crystal	system	functional	remark	result
a free-standing (101) film of 4 cation layers cut from rutile (P42/mnm) TiO2	bare	one-shot HSE06 on r2SCAN+rVV10 orbitals and geometries	not checked against measurements; one-shot gaps come out too wide in this compound; the k-mesh can miss a band edge	EA (average of both surfaces) 3.59 eV; theoretical energy gap (counting any surface states) 4.14 eV
freestanding (010)-oriented monoclinic Hf0.5Zr0.5O2 (P21/c) thin film with a thickness of 6 cation layers	27 Å² in-plane cell with alternate Hf and Zr layers, 1 O removed and 1 NH substituted at each of the two surfaces	r2SCAN+rVV10	not checked against measurements; sensitive to the arrangement of H; the k-mesh can miss a band edge	electron affinity E_vac − E_C (bulk E_C, avg. of both faces) 2.76 eV
freestanding (110)-oriented monoclinic ZrO2 (P21/c) thin film with a thickness of 8 cation layers	surface loading of 1 HF for every 39 Å² of each face	one-shot HSE06 on r2SCAN+rVV10 orbitals and geometries	not checked against measurements; sensitive to the arrangement of H; the k-mesh can miss a band edge	electron affinity E_vac − E_C (bulk E_C, avg. of both faces) 3.07 eV
a free-standing (011) film of 8 cation layers cut from polar orthorhombic (Pca21) HfO2	polar axis c, with 1 × (F⁻ added on the positive face and O replaced by F on the negative face) per 37 Å² cell	HSE06 on r2SCAN+rVV10 geometries	not checked against measurements; the k-mesh can miss a band edge	electron affinity E_vac − E_C (bulk E_C, surface with positive bound polarization charge) 3.40 eV; electron affinity (EA) based on the bulk conduction band edge, on the face with negative polarisation charge 1.17 eV
a free-standing (110) film of 14 cation layers cut from zinc blende (F-43m) ZnO	indexed on a 4.5 × 4.5 × 4.5 Å cell, bare	one-shot HSE06 on r2SCAN+rVV10 orbitals and geometries	not checked against measurements; the k-mesh can miss a band edge	electron affinity E_vac − E_C (bulk E_C, avg. of both faces) 4.78 eV